DFT results

Task: estimate the harmonic transition-state theory on optB88-vdW//rev-vdW-DF2 result for the elementary step (CH₃)₂NNH₂* → CH₃N(CH₂)NH₂* + H* on Ir(111) precovered with 1.9 cyclopentadienyl groups per nm² (slab area 1.61 × 10⁻¹⁴ cm² per cell) (remark: the same calculation in rev-vdW-DF2 missed its lab check on clean surfaces' barriers; the layer has a lower arrangement that the search missed; may be too fast, as any rise to the separated fragments isn't counted).
Answer: lg(k_fwd/s⁻¹) at 200 °C 4.6, lg(k_fwd/s⁻¹) at 300 °C 6.0 and lg(k_fwd/s⁻¹) at 400 °C 7.0

Q: What does r²SCAN molecular dynamics give for one impact of a neutral 50 eV Ar atom on bare Mo(110) (incident at 55° from the normal, on a line that passes 1.26 Å from Mo at the top and 1.00 Å from Mo at the top, slab at 0 K, depths below the host's highest atom, negative above it) (remark: one trajectory, not a mean)?
A: The distance of the incident particle from the nearest target atom 26 fs into the simulation is 2.32 Å, the distance of the incident particle from the nearest target atom 30.4 fs into the simulation is 1.84 Å, the distance of the incident particle from the nearest target atom 40.1 fs into the simulation is 1.86 Å, the distance of the incident particle from the nearest target atom 45.5 fs into the simulation is 1.53 Å, the distance of the incident particle from the nearest target atom 51.7 fs into the simulation is 1.94 Å and the distance of the incident particle from the nearest target atom 68.1 fs into the simulation is 3.90 Å.

Task: estimate the r²SCAN on PBEsol geometries result for the amorphous phase of Ru₃₅Ti₆₅ (structure obtained by quenching the liquid) (remark: one sample is partly crystalline; a learned potential made the glass).
Answer: DOS(EF) 0.95 states/(eV atom)

Task: estimate the optB88-vdW//rev-vdW-DF2 result for the reaction SiF3CH3* → SiF2CH3* + F* on Si-terminated HfSi(210) (axes b < c < a) (remark: the same calculation in rev-vdW-DF2 missed its lab check; DFT didn't follow the whole path).
Answer: activation energy (Ea) relative to the adsorbed reactant state 0.43 eV and ETS − E(gas-phase reactant) -0.23 eV

Q: What does spin-polarized r²SCAN+rVV10 on geometries relaxed without spin give for a shorted capacitor of polar (Pca21) Hf0.5Zr0.5O2 (001) between Ta-ended TaC(111) electrodes (8 cation planes thick, ordered alloy, rock-salt TaC strained to fit the film, abrupt single-domain model, polarization counted from cubic fluorite, polarized from bottom to top, with one O moved from the film's outermost layer into the electrode at the top interface, one per 79 Å², neutral cell) (remark: the same calculation in r2SCAN+rVV10 missed its lab check; an electrode reconstructed; the defect may be spread over several sites)?
A: The O transfer energy from the film into the electrode is 2.69 eV.

Task: estimate the PBEsol on r²SCAN+rVV10 geometries result for a (0001)-cut slab of B4 (wurtzite, P63mc) AlN with 6 cationic layers and vacuum on both sides (2×2 slab, positive and negative faces covered with NH₂⁻ and H⁺, respectively, at 1 per 33 Å² each) (remark: not checked against measurements; unsure, as the film's gap is nearly or fully closed in r2SCAN+rVV10; without spin, though a triplet is lower in r2SCAN+rVV10; includes the effect of the field from its faces' net charge; it may have no barrier to the lower form; only metastable).
Answer: slab energy in excess of the bulk crystal and free NH₃ at 0 K, divided by the total area of both surfaces 2.401 J/m2 and total energy minus the energies of bulk wurtzite (B4, P63mc) and isolated NH₃ at 0 K 416.2 meV per cation

Task: estimate the r²SCAN+rVV10 result for a C atom (in C10H10O3Sc; bonded to H, O and 2 C; one of 2 alike) of the adsorbed product of the step O-Sc(C5H5)2* + O3 → O-Sc(C5H5)(C5H5O3)* (earlier: ScCp3 binds at O-H and loses Cp as CpH) on α-cristobalite SiO₂(101) surface with 4.9 single silanol groups per nm² (adsorbate coverage of 0.61 per nm²) (remark: the product may have lower forms).
Answer: C–H bond length 1.09 Å, C–O bond length 1.45 Å, smallest bonded C–C distance 1.52 Å, maximum C–C bond length 1.55 Å and height along the surface normal, measured from the adsorbate-free slab's topmost heavy atom 1.2 Å

Q: What does HSE06 on r²SCAN geometries give for an O atom (bonded to 4 Ga at 1.88 to 2.21 Å) in a-GaZnO (Ga:Zn = 5:1) (defect-free quenched configuration #5) (remark: such values missed their lab check; a learned potential made the glass)?
A: The ¹⁷O quadrupolar coupling constant C_Q is 2.89 MHz.